Task: estimate the SCAN+rVV10 result for ZrMoN2 in P31m (remark: doubtful: it includes the strain energy of another functional's geometry).
Answer: formation energy per atom -1.25 eV atom⁻¹

Task: estimate the EAM (force field) result for the (100) surface plane of Ti2PtAl3 in Cmmm (film 9.5 angstroms in thickness).
Answer: surface energy σ 1.18 J/m2

Q: What does rVV10 give for a two-dimensional crystal of TaSn2PtSe8 in Pm (1-layer)?
A: The formation energy per atom is -0.29 eV atom⁻¹.

Task: estimate the DFT (PBEsol) result for LiBiSe in P21/m.
Answer: mean atomic volume 26.4 A^3/atom